75SiO2–8.7Al2O3–16.3TiO2 glass (mol%)
functional: r²SCAN+rVV10
remark: a learned potential made the glass
electronic dielectric constant: 2.44
static dielectric constant ε0: 5.27

Al0.79La0.14B0.07O1.286N0.143 glass
functional: r²SCAN+rVV10
remark: a learned potential made the glass
electronic dielectric constant: 3.14
static dielectric constant ε0: 11.0